DFT results

| crystal | symmetry | method | remark | average high-frequency dielectric constant | orientationally averaged refractive index in the long-wavelength limit |
|---|---|---|---|---|---|
| CsVCl6 | R-3, #148 | r²SCAN | doubtful | 4.417 | 2.102 |